DFT results

| formula | space group | system | theory | remark | result |
|---|---|---|---|---|---|
| bare Ti(0001) | - | ordered monolayer of the thiol C18H38S (R-SH → RS* + ½ H2, R = octadecyl), 4.49 molecules per nm², 1 per cell | r2SCAN+rVV10 on rev-vdW-DF2 geometries | not checked against measurements; r2SCAN+rVV10's magnetism here may be an artefact; without spin, though the layer may be magnetic | per-molecule reaction energy ΔE_r (from the uncoated surface and gaseous reactant, ΔE_r < 0 favorable) -4.47 eV |
| galena (PbS) | Fm-3m | Sb on Pb's site | HSE06 | a further charge may be stable; this method missed its lab check | highest stable charge q 1 e; lowest stable charge state 0.00 e |
| bare rhodium (111) substrate | - | band of the Si-H stretch of SiH bonded to Cl and two Rh (one mode per cell) at the reacting site before the step SiH2Cl* → SiH2* + Cl* (earlier: SiH2Cl2 dissociates at its bond to Cl), 1.0 nm² supercell | r2SCAN+rVV10 | - | average interatomic distance in the bonds that stretch 1.483 Å; bond-projected interatomic force constant in Cartesian coordinates 16.8 eV/Å² |
| wurtzite AlN | P63mc | Ti on Al's site next to Zr on Al's site, charge +1, spin 1/2, about Cs symmetry, nucleus: N with 2 Al at 1.87 Å, 1 Zr at 2.03 Å and 1 Ti at 2.07 Å, 2.07 Å from the atom with the most spin | r2SCAN on HSE06 geometries | in a test radical the isotropic part was over 25% off the all-electron value | ¹⁴N isotropic hyperfine coupling constant -2.22 MHz; dipolar hyperfine coupling T of ¹⁴N (A∥ = A_iso + 2T) 1.82 MHz |
| quartz-type GeO2 | - | P-for-Ge substitution (P_Ge), spin-polarized, total moment 1 μB at charge state 0 and 0 μB at charge state -1 | HSE06 | one charge is never the lowest (negative U); such barriers missed their lab check, and real ones can be far lower | classical electron-capture energy barrier from the crossing of the configuration-coordinate curves, initial charge 0 0.00 eV; Marcus barrier for electron capture in charge state 0 0.00 eV; height of the crossing point above the initial-state minimum in the configuration coordinate diagram, hole capture at q = -1 2.45 eV; hole capture barrier from Marcus theory (initial charge state -1) 1.78 eV |
| P_Mo at the (103)[010] symmetric tilt grain boundary in C11b MoSi2 | - | solute concentration at the boundary of 1 atom/0.99 nm² | r2SCAN | not checked against measurements | energy of the solute at its most stable segregation site minus that on a substitutional site in bulk MoSi2 -1.40 eV |
| periclase (MgO) | - | pair made of a Ti-for-Mg substitution and a Li-for-Mg substitution (Ti_Mg–Li_Mg), ground-state configuration in each charge state | HSE06 | not checked against measurements | trace of the relaxation volume tensor for q = +1, E_F at the VBM -0.2 Å^3; charge-state +1 relaxation volume, Fermi level pinned to the conduction band edge 10.2 Å^3; minimum dE_f/dε over defect orientations for biaxial tensile strain in the (001) plane, q = +1, E_F at the VBM -3 meV/%; maximum dE_f/dε over defect orientations for biaxial tensile strain in the (001) plane, q = +1, E_F at the VBM 13 meV/%; minimum ∂E_form/∂ε over orientations, uniaxial tension along [110] with lateral relaxation, charge state +1, Fermi level at E_v -1 meV/%; max ∂E_form/∂ε for [110] uniaxial stress, tension positive, maximum taken over orientations, charge state q = +1, ε_F = VBM 11 meV/% |
| amorphous multicomponent oxide with In, Ga and Zn cations in a mole ratio of 1:4:1 | - | Ga atom (bonded to 4 O; to 5 O without the defect; 2.04 Å from the defect) at an O vacancy holding one H (charge +1; as H on metal; the missing O was bonded to 1 In and 2 Ga; nearest metals Ga at 2.0 Å, In at 2.1 Å, Ga at 2.2 Å, Ga at 3.1 Å and In at 3.6 Å) | HSE06 on r2SCAN geometries | such values missed their lab check; a learned potential made the glass | ⁷¹Ga QCC (C_Q) -25.1 MHz |
| Mg substituting for Al at the Σ3 (112)[1-10] symmetric tilt grain boundary in RhAl with the CsCl structure | - | solute concentration at the boundary of 1 atom/0.87 nm² | r2SCAN | not checked against measurements | effect of solute on work of separation, per solute atom, Rice-Wang (positive = cohesion-enhancing, negative = embrittling), ground-state solute site on either fracture surface -0.22 eV; change in ideal work of separation per area, solute in its most stable free-surface site on either side -0.04 J/m²; surface segregation energy from a substitutional site in bulk RhAl, solute at its most stable site on either fracture surface (negative if bound) -0.14 eV |
| CH3CH(CH3)O elimination from surface-bound Ti(CH3CH(CH3)O)4, giving adsorbed Ti(CH3CH(CH3)O)3 and adsorbed CH3CH(CH3)O, on N/Ti-terminated TiN(100) | - | - | harmonic transition-state theory on RPBE//rev-vdW-DF2 | - | log10 of the reverse reaction rate per site in s⁻¹ at unit coverages and 300 °C 0.9 |
| cassiterite (SnO2) | - | pair made of a Zn-for-Sn substitution and a Ta-for-Sn substitution (Zn_Sn–Ta_Sn), charge 0, spin 1/2, about Cs symmetry, nucleus: O with 2 Sn at 2.14 to 2.17 Å and 1 Zn at 2.27 Å, with the most spin | PBEsol on HSE06 geometries | - | isotropic ¹⁷O HFCC -19.8 MHz; uniaxial hyperfine constant b of the oxygen-17 nucleus (A∥ = a + 2b) -75.2 MHz; ¹⁷O NQCC -4.82 MHz; atomic spin population (Voronoi partitioning) 0.529 electrons |
| Be on Ti's site in amorphous Ru50Ti50 | - | mean over sites | r2SCAN | not checked against measurements; a learned potential made the glass; only 1 site gave a value | substitutional formation energy referenced to bulk Be and bulk Ti 0.77 eV |
| α-quartz SiO2(0001) surface with a geminal silanol density of 9.7 nm⁻² | - | ordered monolayer of the aminosilane C10H16F9NSi (O-H* + R-SiMe2(NMe2) → O-SiMe2R* + HNMe2, R = 1H,1H,2H,2H-perfluorohexyl), 3.25 molecules/nm², 2 per cell | optB88-vdW on rev-vdW-DF2 geometries | not checked against measurements | per-molecule reaction energy ΔE_r (from the uncoated surface and gaseous reactant, ΔE_r < 0 favorable) -0.62 eV |
| amorphous In-Ga-Zn oxide (In:Ga:Zn = 3:1:2) | - | In atom (neighbours O at 2.08, 2.13, 2.21, 2.30 and 2.30 Å; H at 2.09 Å; nearest metal Zn at 3.16 Å; 2.07 Å from the defect) at an O vacancy holding two H (charge 0; as two H on metals; the missing O was bonded to 4 In; nearest metals In at 2.1 Å, In at 2.2 Å, In at 2.5 Å, In at 2.5 Å and Ga at 3.6 Å) | r2SCAN | not checked against measurements; a learned potential made the glass; with the core hole its sign may differ | In 1s XPS binding energy shift (initial-state approximation) referenced to the mean of all In sites in the defect-free film 0.60 eV; In 1s binding energy shift without final-state effects, relative to the same atom in the absence of the defect 0.50 eV |
| reaction [CH3][N]1[SiH2]2[N]([CH3])[C]12[CH3]* → cyclo[C(CH3)(NCH3)N(CH3)SiH2]* on Ni/Si-terminated NiSi(010) (axes b < a < c) | - | - | harmonic transition-state theory on RPBE//rev-vdW-DF2 | a bond is so stretched that an adsorbate may be little more than its pieces; further bonds break past the saddle | log10 of the forward rate constant in s⁻¹ at 200 °C 7.7; log10 of the forward rate constant in s⁻¹ at 300 °C 8.7; log10 of the forward rate constant in s⁻¹ at 400 °C 9.5 |
| Si(111), with one OH on each top Si atom | - | one impact of a neutral 25 eV Ar atom, incident along the normal, aimed at a point 0.1 Å from the highest Si atom, on a line that passes 0.70 Å from H 2.1 Å above the top and 0.18 Å from O 1.7 Å above the top, slab at 0 K | r2SCAN molecular dynamics | one trajectory, not a mean | kinetic energy of all atoms neither sputtered nor reflected at the end of the run (349 fs) 4.02 eV; end-of-run PE gain (after 349 fs) 11.49 eV; total energy absorbed by the damping that represents the bulk at the final time of 349 fs 9.41 eV |